Crystal	Symmetry	System	Method	Remark	Result
alpha-quartz silica	P3₂21, trigonal	C on the O site next to a K interstitial defect, total magnetization (μB): 2 for q = +1, 1 for q = 0, metastable minimum for q = 0	HISS	this method missed its lab check	(+/0) CTL above the VBM 4.96 eV; (+/0) CTL below the CBM 4.01 eV
diamond (carbon)	-	substitutional Fe impurity, lowest formation energy configuration for each q	HSE06	-	(+/0) CTL above the VBM 0.36 eV; ∂(ε(+1/0) − E_VBM)/∂P -1 meV/GPa; pressure coefficient of E_C − ε(+1/0) 7 meV/GPa
diamond cubic silicon	Fd3̄m, cubic	substitutional Bi impurity next to a substitutional Te impurity, total magnetization (μB): 0 for q = +1, 1 for q = 0	HSE06	it has rearranged away from the named sites; depends on the cell's size	(+/0) CTL above the VBM 1.06 eV; (+/0) CTL below the CBM 0.08 eV
4H-silicon carbide	-	Si vacancy next to a H interstitial defect, lowest formation energy configuration for each q	DD-r2SCAN	the spin is unsure; its two charges lie on unlike sites or axes; not checked against measurements	(−/2−) CTL above the VBM 2.46 eV; ∂(ε(-1/-2) − E_VBM)/∂P 6 meV/GPa; pressure coefficient of E_C − ε(-1/-2) -4 meV/GPa
Cd on W's site in free-standing monolayer 2H-WS2	-	-	r2SCAN+rVV10 + SOC	such values missed their lab check	(+/0) CTL above the VBM -0.04 eV; (+/0) CTL below the CBM 1.75 eV; charge-state transition energy E(+1/0) on the absolute vacuum scale -5.76 eV; (0/−) CTL above the VBM 0.94 eV; (0/−) CTL below the CBM 0.77 eV; charge-state transition energy E(0/-1) on the absolute vacuum scale -4.78 eV
cubic ordered Mg₀.₂₅Zn₀.₇₅Se	P4̄3m, cubic	Sn on the Se site, atomically ordered alloy	DD-RSH-CAM	a charge may not be stable	(3+/2+) CTL above the VBM 1.25 eV; (3+/2+) CTL below the CBM 2.12 eV; (2+/+) CTL above the VBM 1.29 eV; (2+/+) CTL below the CBM 2.09 eV; (−/2−) CTL above the VBM 3.24 eV; (−/2−) CTL below the CBM 0.14 eV
MgAl2O4 spinel	Fd-3m	interstitial Co	r2SCAN with HSE06 band edges	a lower state may be missing; less sure for a partly filled d or f shell; an unsure finite-size correction; the host's gap may be too narrow	(3+/2+) CTL above the VBM 1.54 eV; (3+/2+) CTL below the CBM 5.64 eV
o-hafnium oxide	Pca2₁, orthorhombic	F on the O site next to Mg on the Hf site, lowest formation energy configuration for each q	r2SCAN	one charge would lose its carrier to a band; not checked against measurements	(−/3−) CTL above the VBM 4.96 eV; ∂(ε(-1/-3) − E_VBM)/∂P 18 meV/GPa; pressure coefficient of E_C − ε(-1/-3) -7 meV/GPa
luzonite Ga₀.₇₅Al₀.₂₅As	P4̄3m, cubic	Pt on the Al site, atomically ordered alloy	HSE06	spin-orbit coupling matters here, and is left out; less sure for a partly filled d or f shell; a lower state may be missing	(+/0) CTL above the VBM 0.39 eV; (+/0) CTL below the CBM 1.28 eV; (0/−) CTL above the VBM 0.80 eV; (0/−) CTL below the CBM 0.88 eV; (−/2−) CTL above the VBM 1.34 eV; (−/2−) CTL below the CBM 0.33 eV
monoclinic ZrO2	P21/c	interstitial O, net spin 1 μB at charge -1 and 0 μB at charge -2	r2SCAN	one charge is never the lowest (negative U); this method missed its lab check	(−/2−) CTL above the VBM 1.33 eV; (−/2−) CTL below the CBM 2.82 eV
OH on Se's site in free-standing monolayer GeSe (puckered)	-	-	rev-vdW-DF2	one charge is never the lowest in HSE06 (negative U); such values missed their lab check	(+/0) CTL above the VBM 0.60 eV; (+/0) CTL below the CBM 0.59 eV; charge-state transition energy E(+1/0) on the absolute vacuum scale -4.11 eV; (0/−) CTL above the VBM 0.38 eV; (0/−) CTL below the CBM 0.81 eV; charge-state transition energy E(0/-1) on the absolute vacuum scale -4.33 eV
θ-alumina	C2/m, monoclinic	Al vacancy, on Al bonded to 4 O at 1.77 Å on average, magnetization 3 μB per cell at charge +2 and 2 μB per cell at charge +1	HSE06	the same atoms are lower as another defect; the spin is unsure	(2+/+) CTL above the VBM 0.10 eV; (2+/+) CTL below the CBM 6.48 eV
wurtzite aluminum nitride	P6₃mc, hexagonal	Sr on the Al site, total magnetization (μB): 2 for q = +1, 1 for q = 0	HISS	this method missed its lab check	(+/0) CTL above the VBM 1.19 eV; (+/0) CTL below the CBM 5.43 eV
cubic indium oxide	-	Ru on the In site, on In bonded to 6 O at 2.18 Å on average, magnetization 2 μB per cell at charge +1 and 1 μB per cell at charge 0	HISS	this method missed its lab check	(+/0) CTL above the VBM 2.78 eV; (+/0) CTL below the CBM 0.77 eV
tetragonal ordered Ga₀.₅Al₀.₅Sb	P4̄m2, tetragonal	Sr on the Al site, atomically ordered alloy	HSE06	spin-orbit coupling matters here, and is left out; may be too deep; not checked against measurements	(0/−) CTL above the VBM 0.20 eV; (0/−) CTL below the CBM 0.89 eV
Ni on Mo's site beside a vacancy of S in free-standing monolayer 2H-MoS2	-	-	r2SCAN+rVV10 + SOC	such values missed their lab check	(+/0) CTL above the VBM 0.14 eV; (+/0) CTL below the CBM 1.58 eV; charge-state transition energy E(+1/0) on the absolute vacuum scale -5.98 eV; (0/−) CTL above the VBM 1.34 eV; (0/−) CTL below the CBM 0.39 eV; charge-state transition energy E(0/-1) on the absolute vacuum scale -4.78 eV
rhombohedral ordered PbZr₀.₅Ti₀.₅O₃	R3m, rhombohedral	Rh on the Ti site	r2SCAN with HSE06 band edges	less sure for a partly filled d or f shell; the carriers may be the host's own; a charge may not be stable; the host's gap is unsure	(−/3−) CTL above the VBM 3.43 eV; (−/3−) CTL below the CBM 0.45 eV
β-gallium oxide	C2/m, monoclinic	Ca on the Ga site next to an O vacancy, lowest formation energy configuration for each q	HSE06	its two charges lie on unlike sites or axes; not checked against measurements	(+/−) CTL above the VBM 3.03 eV; ∂(ε(+1/-1) − E_VBM)/∂P -10 meV/GPa; pressure coefficient of E_C − ε(+1/-1) 56 meV/GPa
zeta-niobium pentoxide	-	As on the Nb site	HSE06	the carriers may be the host's own; a charge may not be stable; the host's gap is unsure	(4+/2+) CTL above the VBM 1.02 eV; (4+/2+) CTL below the CBM 3.06 eV; (2+/0) CTL above the VBM 1.29 eV; (2+/0) CTL below the CBM 2.79 eV
orthorhombic antimony selenide	Pnma, orthorhombic	Cr interstitial defect	r2SCAN+rVV10 with HSE06 band edges	a lower state may be missing; less sure for a partly filled d or f shell; a charge may not be stable	(−/3−) CTL above the VBM 1.25 eV; (−/3−) CTL below the CBM 0.17 eV
gamma-indium monoselenide	-	Co interstitial defect	r2SCAN+rVV10 with HSE06 band edges	a lower state may be missing; less sure for a partly filled d or f shell; a charge may not be stable	(2+/+) CTL above the VBM 0.02 eV; (2+/+) CTL below the CBM 1.14 eV
cubic ordered InAs₀.₂₅P₀.₇₅	P4̄3m, cubic	Br on the P site, atomically ordered alloy	HSE06 + a hydrogenic model with r2SCAN's band mass	-	(2+/+) CTL above the VBM 1.12 eV; (2+/+) CTL below the CBM 0.03 eV; (+/0) CTL above the VBM 1.15 eV; (+/0) CTL below the CBM 0.00 eV
CdI2-type hafnium disulfide	-	Ba on the Hf site	HSE06	a lower state may be missing	(0/2−) CTL above the VBM 1.39 eV; (0/2−) CTL below the CBM 0.47 eV
cubic zinc sulfide	-	N on the S site	DD-RSH-CAM	not converged with the cell's size; a lower state may be missing; this method missed its lab check	(2+/0) CTL above the VBM 0.48 eV; (2+/0) CTL below the CBM 3.61 eV; (0/−) CTL above the VBM 0.79 eV; (0/−) CTL below the CBM 3.30 eV